With r²SCAN + T-matrix, we obtain for scandium on the carbon site in 3C-SiC (charge state +3, Sc relaxed off-center, resembling an interstitial–vacancy pair) (remark: not checked against measurements; the defect's scattering is probably a little low; a weak resonance can come from the cell's size; rough, as an atom is too loosely held to be harmonic) a resonant frequency of phonon–defect scattering of 1.6 THz.
Calculations on the reaction MoOCl3* + H2 → MoHCl3(OH)* on amorphous SiO₂ with 4.1 OH per nm², carrying the product of O-H* + MoOCl₄ → O-MoOCl₃* + HCl (A = 1.45 nm², P = 10 Pa) with transition-state theory on rev-vdW-DF2//r²SCAN+rVV10 (remark: not checked against measurements; one patch of a glass that a learned potential made; the slab has a lower form; with estimated vibrations) yield a log k (base 10, k in s⁻¹) for the surface reaction from the adsorbed state at 250 °C of -11.2.
Calculations on a Cl atom (bonded to B; accepting an H bond from O) of intact adsorbed BCl3 on hydroxylated monoclinic HfO2(-111), with 2.3 terminal OH and 2.3 bridging OH per nm² (coverage 0.76 per nm²) with r²SCAN on r²SCAN+rVV10 geometries (remark: a bond of the surface opens) yield an atoms-in-molecules (AIM) charge on Cl in the ground state of -0.72 e, a QTAIM charge of Cl in the presence of the core hole, including the hole's charge of 0.04 e and an adsorbate's uptake of Bader electrons in response to core ionisation (overstates the charge transfer) of 0.15.
With transition-state theory on r²SCAN+rVV10, we obtain for Mo(CO)6 adsorbed on a full inhibitor layer of 1,2,4-triazole (bound by triazole → C2H3N3*; 2.7 per nm²), less one molecule per cell, on bare W(110) (1.48 nm² cell, gas at 10 Pa) (remark: not checked against measurements; with estimated vibrations) a log₁₀ of the equilibrium fractional surface coverage of the undissociated molecule at 250 °C, reactions excluded of 0.0.
With r²SCAN on HSE06 geometries, we obtain for a defect pair of a nitrogen vacancy and a hydrogen interstitial defect in h-BN (at the measured lattice, charge +1, spin 1/2, about Cs symmetry, nucleus: B with 3 N at 1.42 to 1.45 Å, 2.5 Å from the atom with the most spin) (remark: this charge is never the stable one) a C_Q(¹¹B) of 3.76 MHz and a local spin population from Voronoi analysis of 0.007 electrons.
With HSE06 on r²SCAN+rVV10 geometries, we obtain for tetragonal (P42/nmc) ZrO2 with Gd on 6.25% of the cation sites and compensating vacancies on 1.56% of the O sites (clamped to the polar phase's (111) plane at +2% biaxial strain, in its own lowest orientation, one quasi-random Zr30Gd2O63 cell) (remark: not checked against measurements; the tetragonal cell is distorted, and is tetragonal only on average; 4f levels left out) a theoretical E_g (counting any defect levels) of 5.5 eV.
Calculations on a free-standing (-111) film of 6 cation layers cut from monoclinic (P21/c) HfO2 (bare, doped with 1 Al for Hf and 1 F for O per 44 Å² cell, dopants in the second cation layer) with LDA on r²SCAN+rVV10 geometries (remark: not checked against measurements) yield a solution energy (taking up corundum and HF and giving off monoclinic HfO2 and H2O) of 0.231 eV per Al and a change in vacuum-level offset upon doping (face nearer the dopants minus far face) of 0.04 eV.
With r²SCAN+rVV10, we obtain for F/Cu(110) with 1.4 F atoms nm⁻² adsorbed on the originally clean surface (0.72 nm² surface cell) (remark: from a provisional projection) a pre-modification mean ICOHP of the Cu-Cu back bonds that survive, at surface Cu that becomes bonded to 1 added F of -0.93 eV and a final-state average ICOHP of the unbroken back bonds to Cu of surface Cu atoms having 1 added F neighbours of -0.83 eV.
Calculations on B₂H₆ adsorbed on Ru(0001)-(2×2)-O with 0.25 ML O in hcp hollows (molecular adsorbate, areal density 0.99 nm⁻²) with RPBE (remark: at best metastable, as a reacted form is lower in r2SCAN+rVV10) yield a closest bonding distance of adsorbate H to surface Ru of 1.92 Å.
With harmonic transition-state theory on RPBE//rev-vdW-DF2, we obtain for the reaction Al(CH3CH(CH3)O)(CH3)* → Al(CH3)* + CH3CH(CH3)O* on Al-terminated Al3Ti(110) (remark: the saddle has no imaginary mode on a rigid slab) a log10 of the forward rate constant in s⁻¹ at 200 °C of 6.2, a log10 of the forward rate constant in s⁻¹ at 300 °C of 7.3, a log10 of the forward rate constant in s⁻¹ at 400 °C of 8.0 and a log10 of the reverse rate coefficient in s⁻¹ per surface site at 300 °C, for unit coverages of the reacting species of 9.3.
Calculations on gaseous B(CH2Ph)Cl2 (name: (benzyl)dichloroborane) with binary-encounter-Bethe (BEB) theory on Hartree-Fock orbitals with an ωB97M-V threshold (remark: not checked against measurements) yield an ionization rate constant K_iz for Maxwellian electrons at T_e = 2 eV of 5.9e-16 m³/s, an ionization rate constant K_iz for Maxwellian electrons at T_e = 3 eV of 4.5e-15 m³/s, an ionization rate constant K_iz for Maxwellian electrons at T_e = 5 eV of 2.8e-14 m³/s and an ionization rate constant K_iz for Maxwellian electrons at T_e = 10 eV of 1.5e-13 m³/s.
Calculations on the gas-phase reaction Si(CH3)3(N(CH3)2) + SiH(OSiH3)3 → Si(CH3)3(Si(OSiH3)3) + HN(CH3)2 (second reactant: a molecular model of a hydride; surface modeled: silica) with ωB97X-D3(BJ) yield a Si-Si distance (new bond in the first product) of 2.32 Å, a Si-Si Mayer bond order (new bond in the first product) of 0.89, a Hirshfeld charge of the reaction-site Si atom in the first product of 0.30 e, a length of the new hydrogen–nitrogen bond in the second reaction product of 1.01 Å and a H–N Mayer bond order in the second product (new bond) of 0.98.
Calculations on the surface reaction MoBr₄_ads → MoBr₃_ads + Br_ads on Mo(110) with 8.0 × 10¹⁴ cm⁻² of preadsorbed N (surface cell area 1.12 nm²) with harmonic transition-state theory on optB88-vdW//rev-vdW-DF2 (remark: the same calculation in rev-vdW-DF2 missed its lab check on clean surfaces' barriers; an adsorbed state may be short-lived; the saddle has no imaginary mode on a rigid slab; the layer rearranges into a higher form than its reference, and a lower one may exist) yield a log10 of the reverse rate coefficient in s⁻¹ per surface site at 300 °C, for unit coverages of the reacting species of 6.7.
Calculations on a rutile TiO₂/SnO₂ (100) superlattice (2 and 2 cation planes in turn, stress-free, space group Pc, the ideal rutile cell's axes, single domain at 0 K and fixed strain) with LDA (remark: the same calculation in r2SCAN+rVV10 missed its lab check; the cell is polar, so this may be a frozen ferroelectric's response; undoped rutile TiO2 comes out much too soft) yield a finite-field dielectric constant along the stacking direction between ±1 MV/cm of 21.2, a field-induced out-of-plane polarization at 1 MV/cm of 1.79 μC/cm² and a dielectric energy density under a field of 1 MV/cm applied normal to the layers of 0.90 J/cm³.
Calculations on an individual Cu atom on the (111) surface of Ag with transition-state theory on r²SCAN+rVV10 (remark: this method missed its lab check on barriers; only a scale, as the barrier is under 3 kT) yield a rate constant k_hop(100 °C) per path, easiest direction of 1.6e+11 s⁻¹, a rate constant k_hop(250 °C) per path, easiest direction of 3.4e+11 s⁻¹ and a rate constant k_hop(400 °C) per path, easiest direction of 5e+11 s⁻¹.
With RPBE//rev-vdW-DF2, we obtain for the reaction H2* → 2 H* on Rh(111) (remark: not checked against measurements) a reaction energy for separately adsorbed reactants and products of -0.53 eV.
Calculations on a defect pair of an indium vacancy and a hydrogen interstitial defect in bixbyite In₂O₃ [Ia-3, no. 206] (charge -1, spin 1/2, on the In site with 6 O at a mean 2.19 Å, about C1 symmetry, nucleus: O with 4 In at 2.17 to 2.26 Å, 2.67 Å from the atom with the most spin) with HSE06 (remark: this charge is never the stable one) yield a ¹⁷O hyperfine coupling (A_xx + A_yy + A_zz)/3 of -11.4 MHz, a ¹⁷O anisotropic HFCC A_aniso (A∥ = A_iso + 2A_aniso) of -11.2 MHz, a ¹⁷O nuclear quadrupole coupling e²Qq/h of -1.02 MHz, an electric field gradient asymmetry parameter of 0.78, a local spin population from Voronoi analysis of 0.060 electrons and a s-orbital spin population in the atom's PAW sphere of 0.002 electrons.
With rev-vdW-DF2//r²SCAN+rVV10, we obtain for the etch step (*Ge)GeF3 + HF(g) → *GeH + GeF4(g) (HF breaking the last Ge-Ge back bond; once the site has reacted with 2 HF) on Ge(100)-(2×1), with one H on each dimer atom (1.28 nm² cell) (remark: r2SCAN+rVV10 missed its lab check on barriers; a lower path may exist; may include the relief of strain in an etched pit) a reverse barrier from the adsorbed products of 1.05 eV.
Calculations on SiCl₂_ads → SiCl_ads + Cl_ads on silicon-terminated TiSi₂(111) with the C54 structure with r²SCAN+rVV10//rev-vdW-DF2 (remark: the same calculation in rev-vdW-DF2 missed its lab check; the saddle has no imaginary mode on a rigid slab; the surface itself rearranges) yield a reaction barrier measured from the adsorbed reactant of 0.62 eV and a transition-state level on the energy profile, with the gas-phase reactant as zero of -1.60 eV.
With r²SCAN+rVV10, we obtain for an anatase TiO₂ supercell of 8 formula units with 1 Ti replaced by Al and 1 H added interstitially (most stable of the configurations tested, unstressed, P1 space group) (remark: not checked against measurements) an O contribution to the valence band maximum of 0.98 and a Ti character of the CBM of 0.98.
Calculations on 3L MoS₂ (AbA/BcB/AbA) (stacking read from the bottom up, capitals denote anions, doped in a symmetric double-gate geometry, carrier temperature 300 K, ions clamped, steps taken as upper minus lower vacuum after extrapolating each to halfway between the outermost atomic planes) with rev-vdW-DF2 with spin-orbit coupling (remark: the same calculation in r2SCAN+rVV10 missed its lab check) yield a ΔV at n_h = 3×10¹³ cm⁻² of 0.0 mV, a ΔV at n_h = 1×10¹³ cm⁻² of 0.0 mV, a ΔV at n_h = 0.3×10¹³ cm⁻² of 0.0 mV, a built-in potential step without free carriers of 0.0 mV, a ΔV at n_e = 0.3×10¹³ cm⁻² of 0.0 mV and a ΔV at n_e = 1×10¹³ cm⁻² of 0.0 mV.
With RPBE + dilute-defect thermodynamics with r²SCAN vibrations, we obtain for Sc on Al's site in Al2Sc [Fd-3m] (remark: not checked against measurements) a log10 c_eq (per lattice site) at 400 °C, stoichiometric composition of -9.3, a log10 c_eq (per lattice site) at 400 °C, Al-rich by 0.2 at.% of -15.9 and a log10 c_eq (per lattice site) at 400 °C, Sc-rich by 0.2 at.% of -2.7.
With r²SCAN+rVV10, we obtain for a surface Ta atom (bonded to 5 N, and to N of the adsorbate; 0.6 Å below the adsorbate-free surface's top heavy atom; one of 2 alike) beside intact adsorbed SiMe2(NMe2)2 on distorted cubic TaN(100) without adsorbates (surface coverage 0.65 nm⁻²) (remark: the thin slab distorts; the surface is metastable, as it has a lower form; partly dissociated, with a bond stretched by over 18%) a length of the shortest tantalum–nitrogen bond of 2.20 Å, a longest Ta–N bond length of 2.32 Å and a bond length between surface Ta and adsorbate N of 2.29 Å.
With HSE06 ΔSCF on r²SCAN+rVV10 geometries, we obtain for a surface N atom (bonded to 2 H and Si, and to Hf of the adsorbate; donating 2 H bonds to N; 0.8 Å below the adsorbate-free surface's top heavy atom) beside intact adsorbed Hf(NMe2)4 on amorphous Si3N4 with 4.3 NH2 and 4.3 NH per nm² (coverage 0.86 per nm²) (remark: its lab check passed, but had no case like this; one small patch, and a learned potential made the glass; the surface is metastable, as it has a lower form; a bond of the surface opens) a binding energy E_b of the nitrogen 1s level with respect to the vacuum level of the surface without adsorbates (calibrated to one measured line) of 402.68 eV and a N 1s CLS relative to the substrate component of 1.61 eV.
With HSE06 on r²SCAN geometries, we obtain for an O atom (bonded to 2 In and 1 Zn; 2.57 Å from the defect) at interstitial H (charge -1; as H on metal; nearest metals In at 1.8 Å, Zn at 1.9 Å, Ga at 2.7 Å, In at 2.9 Å and In at 3.3 Å) in amorphous In-Ga-Zn oxide (In:Ga:Zn = 3:1:1) (remark: such values missed their lab check; a learned potential made the glass; usually not the lowest form at this charge) a ¹⁷O quadrupolar coupling constant C_Q of 5.52 MHz.
Calculations on the gas-phase reaction Hf(CH3)2Cp2 + SiF(OSiH3)3 → Hf(CH3)Cp2F + Si(CH3)(OSiH3)3 (second reactant: a molecular model of a fluoride; surface modeled: silica) with transition-state theory with Eckart tunneling on PW6B95-D3(BJ)//ωB97X-D3(BJ) (remark: not checked against measurements) yield a log10 of the high-pressure-limit rate constant (cm³ molecule⁻¹ s⁻¹) at 100 °C of -27.4, a log10 of the high-pressure-limit rate constant (cm³ molecule⁻¹ s⁻¹) at 200 °C of -25.3, a log10 of the high-pressure-limit rate constant (cm³ molecule⁻¹ s⁻¹) at 300 °C of -23.9 and a log10 of the high-pressure-limit rate constant (cm³ molecule⁻¹ s⁻¹) at 400 °C of -22.9.
Calculations on randomly placed Al atoms on Pt sites in PtAl [P213] (6.2 per 100 lattice sites, or 12% of the Pt sites, atoms at rest, averaged over directions) with r²SCAN + Kubo-Greenwood on PBEsol geometries (remark: not checked against measurements; the host has few or slow carriers, so it may be off severalfold) yield an electrical resistivity in the T → 0 limit of 130 micro-ohm cm and a ρ_res/c (c = defect concentration) of 21 μΩ cm per % of sites.
With r²SCAN, we obtain for an In atom (bonded to 6 O at 2.09 to 2.38 Å) in low-density amorphous InGaZnO₄ (5.24 g/cm³) (quenched structure 8, no defects) (remark: such values missed their lab check, which had only other elements; a learned potential made the glass) a C_Q (e²qQ/h) of ¹¹⁵In of 203 MHz and a quadrupolar asymmetry parameter η_Q of 0.86.
With LAK on r²SCAN geometries, we obtain for an O atom (bonded to 1 In, 1 Ga and 2 Zn; 3.81 Å from the defect) at an O vacancy holding two H (charge +2; as one H on metal and a hydroxyl; the missing O was bonded to 1 In, 1 Ga and 1 Zn; nearest metals Ga at 1.8 Å, Zn at 2.1 Å, In at 2.1 Å, Ga at 3.0 Å and Zn at 3.6 Å) in amorphous In-Ga-Zn oxide (In:Ga:Zn = 2:1:1) (remark: such values missed their lab check; a learned potential made the glass; includes a lasting rearrangement of the glass) a ¹⁷O quadrupolar coupling constant C_Q of 2.98 MHz.
With r²SCAN-D4//ωB97X-D3(BJ), we obtain for the gas-phase dissociative electron attachment e⁻ + Mo(C2H4)(CO)5 → Mo(CO)5⁻ + C2H4 (remark: not checked against measurements) a 0 K thermochemical limit for the reaction of -0.95 eV.
Calculations on the reaction H2O(g) → OH* + H* (dissociative adsorption) at neighbouring atoms of two dimers in one row (bare Ge and bare Ge) on clean silicon (001) surface with a 2×1 reconstruction (2.36 nm² surface cell) with rev-vdW-DF2//r²SCAN+rVV10 (remark: r2SCAN+rVV10 missed its lab check on barriers; a state with two lone dangling bonds may have a lower, spin-polarized form) yield an energy of the transition state above the separated reactants of 0.24 eV and a backward reaction barrier of 0.92 eV.
Calculations on the gas-phase reaction Pt(CO)3(CNMe) → Pt(CO)3 + CNMe (CNMe: methyl isocyanide) with a collision-limit estimate on PBE0-D3(BJ) (remark: not checked against measurements) yield an upper-bound log10 k(p→∞) at 200 °C, with k in s⁻¹ of 8.6, an upper-bound log10 k(p→∞) at 300 °C, with k in s⁻¹ of 10.2 and an upper-bound log10 k(p→∞) at 400 °C, with k in s⁻¹ of 11.3.